Calculated properties

formula & space group & case & method & remark & result \\
\hline
an O vacancy with added F near the interface of amorphous HfO2 on amorphous SiO2 & - & 0.3 Å into the amorphous HfO2 from interface 1 & HISS & one site in one model; not checked against measurements & dissociation energy for release of a free F atom, defect charge q = 0 in both initial and final states 4.47 eV; energy released on binding a free F atom, with the Fermi level at the conduction-band minimum of amorphous HfO2 7.79 eV \\
HCN(ads) → CH(ads) + N(ads) on NiAl(110) with mixed Al/Ni termination & - & - & r²SCAN+rVV10//rev-vdW-DF2 & not checked against measurements & ΔE_rxn (species adsorbed separately) -0.14 eV \\
amorphous In-Ga-Zn oxide (In:Ga:Zn = 3:1:2) & - & In atom (bonded to 6 O; 2.69 Å from the defect) at interstitial H (charge -1; as a hydroxyl; nearest metals Zn at 2.3 Å, In at 2.4 Å, In at 2.7 Å, In at 2.8 Å and In at 3.0 Å) & DFT (r2SCAN) & not checked against measurements; a learned potential made the glass; metals trap two of the electrons, and in HSE06 such forms are almost never as stable as charge +1; includes a lasting rearrangement of the glass; without the cell's charged background, about 0.2 eV higher per unit of positive charge; with the core hole its sign may differ & initial-state In 1s binding energy relative to the average for indium in the defect-free film 0.07 eV; In 1s BE shift (initial state only, same atom, defective minus pristine) 0.30 eV \\
4H-SiC(0001) slab with one H adsorbed on every first-layer Si atom & - & band of the antisymmetric Si-C stretch of CH3 bonded to Si (mixed with the rock of CH3 bonded to Si; 2 modes per cell) at the reacting site after the step Si-H* + SiMe3(NMe2) → Si-SiMe3* + HNMe2, 1.0 nm² cell & DFT (PBEsol) & not checked against measurements; the product may have lower forms & per-cell infrared absorption intensity for light polarized normal to the surface 0.0 km/mol \\
the gas-phase reaction Mo(OiPr)6 → MoH(OiPr)5 + Me2CO & - & - & r²SCAN-D4//PBE0-D3(BJ) & not checked against measurements & enthalpy change of the reaction at 298 K 142.1 kJ/mol \\
a-Si:H with 10 at.% H (H12Si108 model) & - & one H2 molecule, at one cell's bottleneck, in a ring of 8 Si atoms, centred 1.19 Å from the nearest atom of the undisturbed glass, closest contact H to H 1.62 Å & r²SCAN on r²SCAN+rVV10 geometries & not checked against measurements; a learned potential made the glass; for the intact gas, which may also react with the glass & energy barrier for permeation from the gas phase to the highest saddle point on the most favourable path through the glass 1.58 eV; migration barrier from the lowest-energy site to the highest saddle point on the most favorable path through the glass 1.62 eV \\
La7Os4C9 & C2/m & r2SCAN structure, axes b < c < a & r²SCAN+SOC & - & resistivity × mean free path (constant MFP, based on direction-averaged conductivity) 65.4 ×10⁻¹⁶ Ω m² \\
gas-phase dissociative electron attachment e⁻ + guan → (CH3)2NCNCH(CH3)2⁻ + NiPr & - & parent molecule: the neutral radical of the N,N'-diisopropyl-2-dimethylamidoguanidinato ligand & B2GP-PLYP-D3(BJ)//ωB97X-D3(BJ) & not checked against measurements & 0 K thermochemical threshold energy 2.26 eV \\
H at the Σ7 symmetric tilt grain boundary of bcc Mo with boundary plane (321) and tilt axis [-111] & - & one solute atom per 0.93 nm² & DFT (PBEsol) & the same calculation in r2SCAN missed its lab check & ΔE_seg for the lowest-energy segregation site, bulk Mo interstitial reference (negative = attractive) -0.82 eV \\
gas-phase dissociative ionization e⁻ + 4-NCC6H4NH2 → C7H4N (SMILES N#Cc1cc[c]cc1) + NH2⁺ + 2 e⁻ & - & parent molecule: 4-aminobenzonitrile & B2GP-PLYP-D3(BJ)//ωB97X-D3(BJ) & this method's mean absolute error is over its lab check's limit & 0 K thermochemical threshold energy 15.61 eV \\
P substituting for Al at the metastable form of the coincidence interface of IrAl(110) with O-terminated α-quartz SiO2(0001) & - & most stable site, one solute atom per 1.27 nm², matched at 10:6 surface cells, rotated by 0°, SiO2 strained by 1.4% and -0.6% & DFT (r2SCAN) & an idealized interface, with no sites tried inside the SiO2; the partner has distorted; the clean interface may be only metastable; the host has moments that may be an artifact & minimum P-Ir distance from the solute 2.37 Å; minimum P-Al distance from the solute 2.96 Å; q_Bader of the P solute 0.06 e; Voronoi volume VV of solute P 15.7 Å³ \\
Si(nPr)Cl3 adsorbed on amorphous SiO2 with 4.1 OH per nm² & - & coverage 0.69 per nm², intact & RPBE-D3//r²SCAN+rVV10 & the same calculation in r2SCAN+rVV10 missed its lab check; one small patch, and a learned potential made the glass; the surface is metastable, as it has a lower form & E_slab+ads − E_slab − E_ads,free -0.82 eV \\
amorphous InGaZnO4 with a low mass density of 4.75 g cm⁻³ & - & Zn atom (bonded to 4 O at 1.90 to 2.06 Å), defect-free, quenched sample 4 & LAK on r²SCAN geometries & such values missed their lab check; a learned potential made the glass & ⁶⁷Zn C_Q 35.9 MHz \\
Ta(NH2)Cl4* decomposition to TaCl4* and NH2* over the N-terminated (10-11) facet of epsilon-TaN & - & - & r²SCAN+rVV10//rev-vdW-DF2 & this method puts whole depositions too far uphill; a bond is so stretched that an adsorbate may be little more than its pieces & ΔE_rxn (species adsorbed separately) -1.11 eV \\
indium gallium oxide (amorphous, 2 In per 1 Ga) & - & In atom (bonded to 6 O; 3.24 Å from the defect) at interstitial H (charge -1; as H on metal; nearest metals In at 1.8 Å, In at 2.2 Å, In at 2.5 Å, In at 3.0 Å and In at 3.2 Å) & LAK on r²SCAN geometries & such values missed their lab check, which had only other elements; a learned potential made the glass; usually not the lowest form at this charge; includes a lasting rearrangement of the glass; the sign means little, as η is near 1 & ¹¹⁵In NQCC (C_Q) 199 MHz \\
palladium cluster (n = 3) on a bare monoclinic-phase HfO2(-111) substrate & - & unreacted with the surface & rev-vdW-DF2 & the same calculation in r2SCAN+rVV10 missed its lab check & energy of the heaped or upright form less the flat-lying form 0.09 eV \\
Al2Y & Fd-3m & Al on Y's site & r²SCAN + defect scattering theory & not checked against measurements & residual resistivity per atomic percent in the dilute limit 29.7 μΩ cm per at.% \\
bare (110) face of tungsten & - & Mo(C6H6)2 adsorbed on a full inhibitor layer of aniline (bound by aniline → C6H6N* + ½ H2; 2.0 per nm²), 1.48 nm² cell & transition-state theory on r²SCAN+rVV10 & not checked against measurements; a structure isn't fully relaxed; with estimated vibrations & Arrhenius activation energy of molecular desorption at 250 °C 0.81 eV; log10 of the pre-exponential factor for molecular desorption in s⁻¹ at 250 °C 16.4; base-10 logarithm of the rate constant for desorption of the intact molecule in s⁻¹ at 150 °C 6.8; base-10 logarithm of the rate constant for desorption of the intact molecule in s⁻¹ at 250 °C 8.6; base-10 logarithm of the rate constant for desorption of the intact molecule in s⁻¹ at 350 °C 9.9 \\
BuNH2 adsorbed on amorphous Si3N4 with 4.3 NH2 and 4.3 NH per nm² & - & coverage 0.86 per nm², intact & ωB97M-V//r²SCAN+rVV10 & not checked against measurements; one small patch, and a learned potential made the glass; the surface is metastable, as it has a lower form; a bond of the surface opens & E_slab+ads − E_slab − E_ads,free -0.91 eV \\
TaFeP & Pnma & r2SCAN structure, axes b < a < c & r²SCAN + Boltzmann transport with a constant mean free path & this method missed its lab check; the bands' parts of the mean Hall coefficient nearly cancel, so unequal scattering could change even its sign & Hall carrier density at 295 K from the absolute value of the average Hall coefficient 1.95 ×10²² cm⁻³; Hall mobility at 295 K divided by the mean free path in nm 0.834 cm² V⁻¹ s⁻¹ \\
the reaction CC(CF3)O* → CF3CO* + C* on Rh(111) & - & - & RPBE//rev-vdW-DF2 & - & Ea from the adsorbed reactant 0.70 eV \\
Nb & Im-3m & unsupported (110) film with a thickness of 0.94 nm, made, 4 atomic layers & PBEsol on rescaled r²SCAN geometries & not checked against measurements & energy per atom relative to the bulk crystal at 0 K 0.544 eV atom⁻¹; excess energy per unit nominal surface area at 0 K 2.29 J m⁻² \\
reaction Ru(dmpd)2* + O* → Ru(CH3C(CH)CHC(CH2)CH3)(dmpd)* + OH* on Ru(10-15) & - & dmpd: 2,4-dimethylpentadienyl & optB88-vdW//rev-vdW-DF2 & this method puts whole depositions too far uphill & ΔE_rxn (species adsorbed separately) -1.17 eV \\
gas-phase ion-pair formation e⁻ + GeH2Me2 → GeH2Me⁺ + CH3⁻ + e⁻ & - & - & ωB97M-V//ωB97X-D3(BJ) & not checked against measurements & 0 K thermochemical threshold energy 10.54 eV \\
indium gallium oxide (amorphous, 1 In per 2 Ga) & - & In atom (neighbours O at 2.08, 2.09, 2.23, 2.28, 2.30 and 2.38 Å; nearest metal In at 3.03 Å; 4.56 Å from the defect) at an O vacancy (charge +1; the missing O was bonded to 2 In and 1 Ga; nearest metals Ga at 1.9 Å, In at 2.7 Å, Ga at 3.0 Å, Ga at 3.2 Å and In at 3.2 Å) & DFT (r2SCAN) & not checked against measurements; a learned potential made the glass; it may ionize in a larger cell; this method's Ga and In couplings were 30 to 70% too small in two measured radicals; the isotropic part lacks core polarization; this form is never the stable one in HSE06 & ¹¹⁵In hyperfine tensor average (Axx + Ayy + Azz)/3 91.6 MHz; ¹¹⁵In hyperfine interaction along the principal axis of weakest coupling 90.8 MHz; second-strongest principal hyperfine coupling to the indium-115 nucleus 91.2 MHz; largest-magnitude eigenvalue of the In-115 hyperfine matrix 92.8 MHz \\
hexagonal La2O3 & P-3m1 & W on La's site & r²SCAN with HSE06 band edges & spin-orbit coupling matters here, and is left out; less sure for a partly filled d or f shell; r2SCAN misplaces the host's 4f levels; a charge may not be stable; the host's gap may be too narrow & (-1/-2) level relative to the valence band maximum 4.49 eV; (-1/-2) level's depth below the conduction band minimum 0.79 eV; (-2/-3) level relative to the valence band maximum 4.53 eV; (-2/-3) level's depth below the conduction band minimum 0.76 eV \\
P substituting for Al at the coincidence interface of Al3Sc(111) with Ta-terminated WC-type TaN(0001) & - & one solute atom per 0.87 nm², matched at 1:4 surface cells, rotated by 0°, TaN strained by -1.6% and -1.6% & RPBE & not checked against measurements; an idealized interface, with no sites tried inside the TaN & solute binding energy at the most stable site relative to a substitutional site in bulk Al3Sc, negative if bound -0.35 eV \\
Ca/Hf co-substituted wurtzite GaN with cation-site fractions of 16.7% Ca and 16.7% Hf & - & stress-free, one quasi-random Ga32Ca8Hf8N48 cell, single domain & DFT (PBEsol) & not checked against measurements & piezoelectric tensor element e33 1.39 C m⁻²; piezoelectric tensor element e31 -0.56 C m⁻²; piezoelectric tensor element e15 -0.29 C m⁻²; clamped-film piezoelectric coefficient e31,f -1.28 C m⁻² \\
Pt2Ga3 & P-3m1 & r2SCAN structure & HSE06 + Boltzmann transport with a constant mean free path & the same calculation in r2SCAN missed its lab check & Hall carrier density at 295 K from the absolute value of the average Hall coefficient 1.66 ×10²² cm⁻³; Hall mobility at 295 K divided by the mean free path in nm 2.29 cm² V⁻¹ s⁻¹ \\
the gas-phase dissociative electron attachment e⁻ + Hf(MeCp)2 → Hf(MeCp) + MeCp⁻ & - & - & B2GP-PLYP-D3(BJ)//ωB97X-D3(BJ) & not checked against measurements; a ground state's spin is unsure; spin-contaminated & 0 K thermochemical threshold energy 3.08 eV \\
gas-phase dissociative ionization e⁻ + SiMe(OEt)2 → Si(OEt)2⁺ + CH3 + 2 e⁻ & - & - & ωB97M-V//ωB97X-D3(BJ) & not checked against measurements & 0 K thermochemical threshold energy 9.94 eV \\
α-Al2O3 & R-3c & Zn on Al's site, charge -1, atom: O with 3 Al at 1.81 to 1.92 Å and 1 Zn at 2.19 Å, 2.2 Å from the defect & HSE06 ΔSCF on r²SCAN geometries & such values missed their lab check & EB(O 1s) − EB(O 1s, perfect crystal) -0.97 eV \\